First-principles data

[PBE0-D3(BJ)/SMD//B3LYP-D4 with 12 explicit outer waters] the aqueous equilibrium [Si(C6H5O2)(OH)3] ⇌ [Si(C6H4O2)(OH)3]⁻ + H⁺, ligand, in any protonation state: catecholate (remark: the same calculation in ωB97M-V/SMD missed its lab check; the method's mean absolute error on like measurements is 2.2 log units): pKa at 25 °C = 4.1
[PBE0-D3(BJ)/SMD//B3LYP-D4 with no outer waters and a literature proton hydration energy] loss of H⁺ from C2H8O7P2 to give C2H7O7P2⁻ in water, ligand, in any protonation state: 1-hydroxyethane-1,1-diphosphonate (remark: the same calculation in ωB97M-V/SMD missed its lab check; the method's mean absolute error on like measurements is 3.8 log units): pKa at 25 °C = -1.5